DFT results

[r2SCAN+rVV10] a free-standing (111) film of 5 cation layers cut from cubic (Fm-3m) HfO2, with 4 H2O taken up on each face per 44 Å² cell (remark: not checked against measurements; the film left that phase as it relaxed, and what it became depends on the search; some molecules are loosely bound and turn easily; sensitive to the arrangement of H): abs. face-to-face vacuum-level offset = 0.06 eV